When a sheet of RhPoBr (space group C2/m) (1 layer) is calculated with DFT (LDA), the theoretical VBM–CBM gap is 0.97 eV.